Simulation summary

At the RPBE//r2SCAN+rVV10 level, the removal of one surface atom as CuF(g) on clean Cu(110) surface after uptake of 11.2 F atoms/nm² (in-plane supercell area: 0.72 nm2) (remark: not checked against measurements; a rebuilt layer, which a real surface needn't reach; an upper bound) shows a removal energy (at the easiest site found, with any ligands taken from the surface) of 2.09 eV.

At the RPBE on r2SCAN+rVV10 geometries level, a shorted capacitor of tetragonal (P4mm) PbTiO3 (001) between Rh-ended RhAl(001) electrodes (17 cation planes thick, ending in TiO2, CsCl-type RhAl strained to fit the film, abrupt single-domain model) (remark: the same calculation in r2SCAN+rVV10 missed its lab check; the electrode is strained by up to 7.8%; carriers spilled into the film in r2SCAN+rVV10, so barriers and fields reflect a pinned band edge, not the interface; includes any change in the interface's bonding) shows a change in the electron barrier on polarization switching (pointing away from the electrode minus toward it) of 0.99 eV.

At the DFT-HSE06 level, gallium incorporated on the boron sublattice in cubic BAs (space group F-43m) (uncharged) shows an on-site force constant of Ga (in any direction) of 17.9 eV/Å².

At the r2SCAN+rVV10 level, bis(acetylacetonato)dioxomolybdenum adsorbed on a full inhibitor layer of acetylacetone (enol) (bound by Hacac → C5H7O2* + ½ H2; 3.3 per nm²), less one molecule per cell, on clean (110) facet of Mo (1.54 nm² periodic slab model) (remark: the inhibitors move aside, over an unknown barrier) shows a shortest distance from the molecule's O to the surface's Mo of 2.03 Å, a height of the precursor's Mo above the undisturbed layer's top heavy atom of -0.7 Å and a net Bader charge of the adsorbed molecule of -1.96 e.

According to DFT-PBEsol, volume diffusion of Ge in fcc Al (remark: the same calculation in r2SCAN missed its lab check) has an energy of the substitutional Ge above the most stable state of Ge there of 0.00 eV and an energy of the pair of substitutional Ge and a vacancy on Al sites above the most stable state of Ge there of 0.65 eV.

According to RPBE on rescaled rev-vdW-DF2 geometries, one titanium atom incorporated on the cobalt sublattice of CoAl at 2.1 Å below the Al/Co-terminated (110) face (remark: the same calculation in rev-vdW-DF2 missed its lab check on pure metals) has a substitution energy (Ti taken from solid Ti, Co returned to ferromagnetic solid Co) of 0.47 eV and a segregation energy (from the like site 4.1 Å deep, negative if this site is favored) of -1.07 eV.

At the transition-state theory on r2SCAN+rVV10 level, the reaction Mo(CO)6 → MoC6O6(NH2)* (in which the surface's Si-N bond parts, with what it took from the surface in brackets) at a full inhibitor layer of trichloro(propyl)silane (bound by Si(nPr)Cl3 + H* → SiC3H7Cl2* + HCl; 2.6 per nm²), less one molecule per cell, on amorphous Si3N4 with 4.3 NH2 and 4.3 NH per nm² (1.16 nm² cell, gas at 10 Pa) (remark: not checked against measurements; from a constrained structure, not a true saddle; its edge-sharing tetrahedra may be unusually reactive; one patch of a glass that a learned potential made; the product can fall back, so it assumes a further step that takes 1 s; the slab has a lower form; with estimated vibrations) shows a log10 of the net rate per site in s⁻¹, ignoring competing reactions (150 °C) of -19.8, a log10 of the net rate per site in s⁻¹, ignoring competing reactions (250 °C) of -16.6 and a log10 of the net rate per site in s⁻¹, ignoring competing reactions (350 °C) of -15.9.

At the ωB97M-V//ωB97X-D3(BJ) level, the gas-phase protolysis NiCp2 + HI → NiCpI + CpH shows a Eckart tunneling factor at the highest transition state (100 °C) of 1, a Eckart tunneling factor at the highest transition state (200 °C) of 1, a Eckart tunneling factor at the highest transition state (300 °C) of 1 and a Eckart tunneling factor at the highest transition state (400 °C) of 1.

At the DFT-r2SCAN level, Zr segregated to the coincidence interface between Mo(001) and TiN(001) (substituting for Mo 1.8 Å from the interface plane, one solute atom per 0.79 nm², matched at 8:9 surface cells, rotated by 45°, TiN strained by -0.7% and -0.7%) (remark: not checked against measurements; an idealized interface, with no sites tried inside the TiN) shows a segregation energy from a substitutional site in bulk Mo (negative if bound) of 0.11 eV.

According to LAK on r2SCAN geometries, a Zn atom (bonded to 4 O at 1.90 to 2.10 Å) in amorphous 1:3:6 indium-gallium-zinc oxide (non-defective cell, melt-quench realization 2) (remark: such values missed their lab check; a learned potential made the glass) has a quadrupole coupling C_Q of ⁶⁷Zn of 25.5 MHz.

At the r2SCAN+rVV10//rev-vdW-DF2 level, the reaction Al(acac)Cl2* → Al(acac)Cl* + Cl* on Al/Ir-terminated IrAl(110) (acac: acetylacetonate) (remark: this method puts whole depositions too far uphill) shows a reaction energy (each species adsorbed separately) of -0.26 eV.

According to DFT-HSE06, interstitial F in YAl3N4 (space group Cm) (an ordered alloy) (remark: the guest may have taken a host atom's site) has a distance from the F atom to its nearest neighbour, Al (charge +2) of 1.95 Å and a distance from the F atom to its nearest neighbour, Al (charge +1) of 1.95 Å.

At the DFT-r2SCAN level, GaAs (F-43m) with Ge on 1.56% of the Ga sites (3.4×10²⁰ cm⁻³) (periodic array of neutral dopants, at the undoped r2SCAN lattice, no spin-orbit coupling) (remark: the same calculation in HSE06 missed its lab check) shows a theoretical change in the band gap on doping (between the host-like band edges) of -0.116 eV.

According to DFT-r2SCAN, diffusion of the Co self-interstitial along the coincidence interface of Si-terminated CoSi2(111) with N-terminated wurtzite AlN(000-1) (matched at 9:13 surface cells, rotated by 13.9°, AlN strained by 0.7% and 0.7%) (remark: this method missed its lab check; an idealized interface) has a migration barrier (along [-101]) of 1.73 eV, a migration barrier (along [1-21]) of 1.73 eV, a migration barrier in the easiest direction minus the bulk's of -0.96 eV and a migration barrier in the easiest direction minus the bulk's, plus the segregation energy of -0.76 eV.

At the optB88-vdW//PBE0-D3(BJ) level, the gas-phase reaction WO2F2 → WO2F + F shows a reaction enthalpy at 298 K of 606.6 kJ/mol.

According to ωB97M-V without VV10//ωB97X-D3(BJ), gaseous MnBr2 (name: manganese dibromide) (remark: not checked against measurements) has a mean static electronic polarizability of 10.7 Å³.